Calculated properties

Q: What does HSE06 hybrid DFT give for a tungsten–tin defect pair (W_Hf–Sn_Hf) in monoclinic HfO2 (space group P2_1/c)?
A: The metastable transition level above valence band (0/-1) is 4.67 eV, the metastable transition level below conduction band (0/-1) is 1.02 eV, the metastable transition level above valence band (-1/-2) is 4.30 eV and the metastable transition level below conduction band (-1/-2) is 1.38 eV.

Task: estimate the r²SCAN with HSE06 band edges result for an aluminum vacancy (V_Al) in Al4CO4 (space group Cmc2_1) (8b position, fractional coordinates 0.23, 0.34, 0.79) (remark: further charges may be stable).
Answer: transition level above valence band (+3/+2) 0.72 eV, transition level below conduction band (+3/+2) 4.46 eV, transition level above valence band (+2/+1) 1.17 eV, transition level below conduction band (+2/+1) 4.02 eV, transition level above valence band (+1/-1) 2.23 eV and transition level below conduction band (+1/-1) 2.96 eV

Q: What does r2SCAN meta-GGA give for the (001) surface plane of LaOs2Si2 (space group I4/mmm) (top layer a half layer of La, then Si)?
A: The tensile surface stress averaged over directions is 0.4 N/m.

Task: estimate the r2SCAN meta-GGA result for a neutral vanadium vacancy (Vac_V) in Heusler Fe2VGa (under vanadium-rich conditions) (remark: ends as Fe on V's site beside a vacancy of Fe).
Answer: unrelaxed formation energy 2.21 eV and change of net moment 0.2 μB

Task: estimate the r²SCAN with HSE06 band edges result for interstitial gallium (Ga_i) in Ga2S3 (space group Imm2) (growth conditions giving the lowest defect formation energy).
Answer: formation energy with Fermi level at valence band top (charge +3) -1.06 eV, formation energy with Fermi level at valence band top (charge +2) 0.16 eV, formation energy with Fermi level at valence band top (charge +1) 1.09 eV, formation energy with Fermi level at valence band top (charge 0) 3.28 eV, formation energy with Fermi level at valence band top (charge -1) 4.99 eV and formation energy with Fermi level at valence band top (charge -2) 8.03 eV

Task: estimate the r2SCAN meta-GGA result for the (10-10) surface plane of HfPtAl (space group P-62m) (top layer Hf, then Pt).
Answer: outer atoms move out from slab middle (Hf) -0.25 Å

Task: estimate the r2SCAN meta-GGA result for the (2-1-14) surface plane of SrIr2O6 (space group P-31m) (top layer SrO (out of SrIr2O2), then 2 O, Ir2O (out of SrIr2O2) and 2 O, from the bulk band edges).
Answer: electron affinity 4.5 eV

Task: estimate the r2SCAN meta-GGA result for F on O's site next to Si on Sc's site in cubic Sc2O3 (space group Ia-3).
Answer: transition level above valence band (+2/0) 3.93 eV and transition level above valence band (0/-2) 4.46 eV